DFT results

Formula, Symmetry, Method, Remark, Enthalpy of formation [eV/atom], lab value
trigonal In4Al2P3Sb3, P3m1, mBEEF, -, -0.26, -
tetragonal ordered Zr2Ge0.5Si0.5, I422, GGA-PBEsol, -, -0.83, -
orthorhombic ZrClBr2, Ama2, r²SCAN+rVV10, doubtful: it includes the strain energy of another functional's geometry, -1.91, -
monoclinic K4H4TeSSe2, Cm, r²SCAN, -, -0.79, -
monoclinic La6SbPSe4, C2/m, r²SCAN, -, -2.08, -
trigonal PbZn3Se3Te, P3m1, PET-OMat-S (machine-learned potential), -, -0.53, -
hexagonal BaCaPH, P6_3mc, PET-OMat-S+D3(BJ) (machine-learned potential), -, -0.91, -
hexagonal ZrV2C, P6_3/mmc, r²SCAN+SOC, -, -0.29, -
CaRu2GeP, I4mm, r²SCAN, -, -0.83, -
tetragonal AuGaSe2, P4_2/m, r²SCAN, -, -0.44, -
triclinic GaBrI2, P-1, r²SCAN+D3(BJ), -, -0.92, -
orthorhombic Al5Ga, Cmmm, HSE06, doubtful: it includes the strain energy of another functional's geometry, 0.03, -
monoclinic K2MgGeSe2S2, C2, PET-MAD-S 1.6 (machine-learned potential), -, -1.20, -
trigonal HgSnS, P3m1, PBEsol+D3(BJ), doubtful: it includes the strain energy of another functional's geometry, -0.30, -
RbO2F2, C2/m, GGA-PBEsol, -, -1.09, -
trigonal V3S5Se, P3m1, rVV10, -, -0.93, -
tetragonal LiSr2AgO4, P4/mmm, optB86b-vdW, -, -2.05, -
SrPbHgO2ICl, Cm, HSE06, -, -1.48, -
TaNb3V4Al4, Pmm2, optB86b-vdW, doubtful: it includes the strain energy of another functional's geometry, -0.19, -
alpha-WB, -, OFR2, doubtful: it includes the strain energy of another functional's geometry, -0.36, formation enthalpy = -17 kcal/mol (298 K)
trigonal CsCdTlCl6, P312, r²SCAN+SOC, -, -1.39, -
trigonal Ti5TaAl2C4, P3m1, LDA, doubtful: it includes the strain energy of another functional's geometry, -0.81, -
monoclinic YInSb2S8, C2/m, HSE06+D3(BJ), -, -0.76, -
Mg4NiGa, I422, GGA-PBEsol, -, -0.17, -